| crystal | case | functional | result |
|---|---|---|---|
| gaseous Ir(hfac)(C2H4)2⁻ | doublet, anion of: bis(ethylene)(hexafluoroacetylacetonato)iridium | ωB97X-D3(BJ) | Ir–O distance (center to ligand) 2.034 Å; Ir–C distance (center to ligand) 2.085 Å; C2H4-Ir-C2H4 angle 97 degrees; smallest C2H4-Ir-O angle 85 degrees; largest C2H4-Ir-O angle 178 degrees; O–Ir–O interatomic angle 93 ° |
| gaseous IrO3⁺ | singlet, cation of: iridium trioxide | ωB97X-D3(BJ) | Ir–O distance (center to ligand) 1.660 Å; O–Ir–O interatomic angle 120 ° |